Simulation summary

[HSE06] monoclinic hafnium dioxide, point defect Y_Hf, N↑ − N↓ equivalent to 2 μB at q = +1 and 1 μB at q = 0 (remark: the same atoms are lower as another defect; the host also self-traps holes; from an extrapolated curve; such barriers missed their lab check, and real ones can be far lower): hole capture barrier E_b (classical, CCD, initial charge state q = 0) = 0.16 eV, non-radiative hole-capture barrier by Marcus theory, starting from charge state 0 = 0.16 eV